With HISS, we obtain for an N dangling bond (backed by two Si) near the interface of nitrided SiO2 on Si(001) (1.9 Å into the amorphous SiO2 from interface 2, total charge 0, reaction: N-H → bare N + H on a nearby anion) (remark: one path at one site in one model; not checked against measurements) a forward barrier height of 3.34 eV, an energy of the transition state relative to the final state of 0.70 eV and a reaction energy ΔEr (EFS − EIS) of 2.64 eV. With PBE0-D3(BJ)//ωB97X-D3(BJ), we obtain for the gas-phase dissociation AlCpCl2 → AlCl2 + Cp (remark: not checked against measurements) a BDE at 0 K of 3.36 eV. With ωB97M-V/SMD//B3LYP-D4 with no outer waters, we obtain for aqueous-phase [Au(C2H8N2)(H2O)2]3+ (square planar, singlet, ligand bound by 2 amine N; ligand, in any protonation state: ethylenediamine) a HOMO energy of -12.817 eV, a LUMO level (possibly a diffuse orbital) of -2.295 eV, a ΔG_solv (implicit solvent) of -1953.5 kJ/mol and a dipole moment about the center of mass of 1.33 D. With vdW-DF2, we obtain for CH2F2 on the bare (010) surface of orthorhombic NiSi (Pnma, b the shortest lattice parameter) (undissociated, 0.89 molecules/nm²) (remark: not checked against measurements; the thin slab distorts; the surface is metastable, as it has a lower form; at best metastable, as a reacted form is lower in r2SCAN+rVV10) an E_ads (negative for stable adsorption) of -0.21 eV. Calculations on wurtzite AlN with 16.7% Y on the cation sublattice ((0001) film, biaxial strain ε = +2%, one Al40Y8N48 quasirandom cell, lowest-lying unconstrained +P to −P path found, 48 f.u.) with r2SCAN+rVV10 (remark: not checked against measurements) yield a ferroelectric switching barrier of 59.0 meV per formula unit. Calculations on the initial uptake of tricarbonyl(trimethylenemethane)ruthenium after the inhibitor aniline (100 Pa; a full layer wherever it stays) on bare Ru(0001) versus 4H-SiC(0001), with one OH on each top Si atom (10 Pa precursor partial pressure) with transition-state theory on rev-vdW-DF2//r2SCAN+rVV10 (no better than guessing on published processes) (remark: this method missed its lab check on sticking probabilities; first steps on ideal surfaces, not a film's selectivity; this approach missed its lab check on selectivity; uptake on Ru(0001) may be too high; uptake on hydroxylated SiC may be too high) yield a lg of the uptake rate on Ru(0001) relative to that on hydroxylated SiC, at 150 °C of 22.6, a lg of the uptake rate on Ru(0001) relative to that on hydroxylated SiC, at 250 °C of 19.0 and a lg of the uptake rate on Ru(0001) relative to that on hydroxylated SiC, at 350 °C of 16.5. With rev-vdW-DF2, we obtain for the reaction CH3N* → CH3* + N* on N/Ti-terminated TiN(100) a carbon-nitrogen distance in the activated complex (bond being broken) of 2.10 Å, a ν‡ (magnitude of the imaginary frequency, fixed slab) of 452 cm^-1, a net atomic Bader charges summed over the adsorbate in the transition state of -0.74 e and a ZPE(TS) − ZPE(reactant state) of -0.09 eV. Calculations on the reaction SiMe2(tBu)(NMe2) → C8H20NSi* + H* (by C-H scission; SiMe2(tBu)(NMe2) = (tert-butyl)(dimethylamino)dimethylsilane) on clean copper (111) surface (0.88 nm² supercell) with rev-vdW-DF2//r2SCAN+rVV10 (remark: r2SCAN+rVV10 missed its lab check on barriers) yield an energy barrier with respect to the adsorbed state of 0.92 eV and a transition-state energy relative to the separated reactants of 0.24 eV. Calculations on a Zn atom (neighbours O at 1.93, 1.99, 2.05 and 2.08 Å; H at 1.74 Å; nearest metal Zn at 3.09 Å; 1.74 Å from the defect) at an O vacancy holding two H (charge +1; as two H on metals; the missing O was bonded to 2 In, 1 Ga and 1 Zn; nearest metals In at 2.1 Å, Zn at 2.2 Å, Ga at 2.3 Å, In at 2.7 Å and Zn at 3.1 Å) in amorphous InGaZnO4 with DFT-r2SCAN (remark: a learned potential made the glass; the structure isn't a minimum in HSE06; this form is never the stable one in HSE06) yield a s-projected atomic spin population (PAW sphere) of -0.011 electrons, a p-orbital spin population in the atom's PAW sphere of 0.002 electrons and a nd↑ − nd↓ in the atom's PAW sphere of 0.081 electrons. Calculations on dihafnium silicide (I4/mcm) (exactly stoichiometric) with PBEsol + transition-state theory with r2SCAN vibrations (remark: the same calculation in r2SCAN missed its lab check on diffusion in compounds; a lower path may exist) yield an Ea of Hf net-transport diffusivity (not tracer) at 300 °C, ⊥ c of 5.83 eV, a log10 of the mass-transport (not tracer) diffusion coefficient of Hf in cm²/s at 100 °C in the basal plane of -79.0, a log10 of the mass-transport (not tracer) diffusion coefficient of Hf in cm²/s at 300 °C in the basal plane of -51.5 and a log10 of the mass-transport (not tracer) diffusion coefficient of Hf in cm²/s at 400 °C in the basal plane of -43.9. With ωB97X-D3(BJ), we obtain for the reactant complex for gas-phase oxidative addition of HCl to Mo(CO)5 to give MoHCl(CO)5 (singlet state) a Cl-H bond length (bond that breaks during the reaction) of 1.28 Å, a Cl-H MBO (bond broken on reaction) of 0.95, a d(Mo–Cl) for the bond formed by the reaction of 2.65 Å, a Mo-Cl Mayer bond order (bond formed by the reaction) of 0.34, a d(Mo–H) for the bond formed by the reaction of 3.21 Å and a Mo-H Mayer bond order (bond formed by the reaction) of 0.00. Calculations on NiAl (CsCl prototype), Σ3 (112)[1-10] symmetric tilt grain boundary, Sn on Ni site (solute on the Ni site 1.3 Å away from the interface plane, boundary area of 0.80 nm² per solute atom) with DFT-r2SCAN (remark: not checked against measurements) yield an energy of the segregated solute minus that of the solute on a substitutional site in bulk NiAl of -0.76 eV. Calculations on the etch step (*Si)3SiF + CF2(g) → (*Si)2SiF-CF2-*Si (CF2 inserting into the Si-Si back bond) on (111) surface of silicon with one F atop every top-layer Si atom (1.15 nm² surface cell) with transition-state theory on rev-vdW-DF2//r2SCAN+rVV10 (remark: r2SCAN+rVV10 missed its lab check on barriers) yield a log10 of the rate per empty site in s⁻¹ for gas-phase reactant at 1 Torr crossing the barrier at 25 °C of -1.1, a log10 of the rate per empty site in s⁻¹ for gas-phase reactant at 1 Torr crossing the barrier at 250 °C of -0.2, a log10 of the rate per empty site in s⁻¹ for gas-phase reactant at 1 Torr crossing the barrier at 600 °C of 0.5 and a log10 of the surface reaction rate constant in s⁻¹ at 25 °C, from the adsorbed state of 8.4. With r2SCAN+rVV10, we obtain for a short-circuited SrRuO3/BaTiO3/SrRuO3 (001) capacitor with a tetragonal P4mm film and SrO-terminated electrodes (abrupt interfaces, cubic perovskite SrRuO3 strained to match a single-domain, TiO2-terminated film of 17 cation planes, biaxial film strain -2%, planes numbered from the film face carrying negative bound charge) (remark: not checked against measurements) a layer-averaged cation Bader charge (cation layer 1) of 2.30 e, a layer-averaged cation Bader charge (cation layer 2) of 1.56 e, a layer-averaged cation Bader charge (cation layer 3) of 2.29 e, a layer-averaged cation Bader charge (cation layer 4) of 1.56 e, a layer-averaged cation Bader charge (cation layer 5) of 2.29 e and a layer-averaged cation Bader charge (cation layer 6) of 1.56 e. Calculations on the aqueous half-reaction [TiCl(H2O)5]³⁺ + e⁻ ⇌ [TiCl(H2O)5]²⁺ with ωB97M-V/SMD//B3LYP-D4 with no outer waters and a literature proton hydration energy (remark: this method missed its lab check; the method's mean absolute error on like measurements is 0.49 V) yield a standard electrode potential relative to the standard hydrogen electrode (SHE) of 2.25 V. With r2SCAN+rVV10//rev-vdW-DF2, we obtain for the reaction TiCpCl2* + AlH3Cl* → TiHCpCl2* + AlH2Cl* on Al-terminated γ-TiAl(110) (remark: the same calculation in rev-vdW-DF2 missed its lab check; the energy of spin polarization is rev-vdW-DF2's; a bond is so stretched that an adsorbate may be little more than its pieces; the barrier may be far too high, as the path may not begin at the reactant's lowest pose; the slab's lower magnetic state isn't used; further bonds break past the saddle) a ΔE‡ from the separately adsorbed reactants of 0.37 eV.